First-principles data

[r²SCAN+D3(BJ)] MgSiN2 [P3m1], S substituting for N (3-fold site), 1 in 18: substitution energy = 2.48 eV
[PBEsol] Zr3S4Se2, neutral Se vacancy in a sheet, 27-atom cell: work function = 5.14 eV